Computed values

interstitial O2 molecule in amorphous In-Ga-Zn oxide (In:Ga:Zn = 4:1:1), site bordering a void, geometry at charge 0: spin-triplet O2, both O atoms without metal bonds | DFT-HSE06 (remark: a learned potential made the glass; not checked against measurements, and a related check on crystals missed; one site in one model) | transition level below conduction band (0/-2): 0.54 eV | transition level below conduction band (0/-1): 0.40 eV | transition level below conduction band (-1/-2): 0.69 eV
Os in P63/mmc, free-standing 1.53 nm diameter [2-1-10] nanowire, 36 atoms per repeat | PBEsol on rescaled r2SCAN geometries (remark: this method missed its lab check on elements' work functions) | work function: 5.15 eV
TaN in P-6m2, isolated [0001] wire in vacuum, 0.87 nm in diameter,, 16 atoms per unit cell, composition Ta8N8 | RPBE on rescaled r2SCAN geometries | density of states at the Fermi level: 0.342 states/(eV atom)
LiNbO3 in R3c, LiNbO3 prototype, [2-1-10] tensile loading, all other stresses zero | DFT-PBEsol (remark: the same calculation in r2SCAN missed its lab check) | ideal tensile strength (first peak of the true stress): 9.97 GPa